BaCuO2SeSr in I4/mmm, +1% biaxial strain in the (001) plane
functional: r2SCAN meta-GGA
density of states within about 0.4 eV of the Fermi level: 0.345 states/eV per atom
energy relative to the unstrained cell: 2.470 meV/atom
mean in-plane stress, positive in tension: 1.955 GPa

CNTaTi in P31m
functional: r2SCAN meta-GGA
density of states within about 0.4 eV of the Fermi level: 0.380 states/eV per atom